| crystal | system | method | remark | result |
|---|---|---|---|---|
| uncovered (0001) face of ruthenium | band of the Ru-O stretch of O bonded to Ru (one mode per cell) at the reacting site after the step RuO4 → RuO3* + O*, slab model with a cell area of 1.0 nm² | rev-vdW-DF2 | the product may have lower forms | mean length of the stretching bonds 1.683 Å |
| In vacancy close to the interface between Al<sub>2</sub>O<sub>3</sub> and the In-terminated InP(001) surface | interface 1 (Al<sub>2</sub>O<sub>3</sub> on the upper cation-terminated (001) face of InP), 1.2 Å into InP, bonded to 2 O + 2 P | DFT-r2SCAN | one site in one model; the same calculation in HSE06 missed its lab check | effective correlation energy U (charge -2) 0.03 eV |